First-principles data

rev-vdW-DF2//r2SCAN+rVV10 gives SiH4 adsorbed on α-cristobalite SiO2(101) with 4.9 single silanols per nm² (coverage 0.61 per nm², intact) (remark: the same calculation in r2SCAN+rVV10 missed its lab check) an adsorption energy (negative if bound) of -0.19 eV.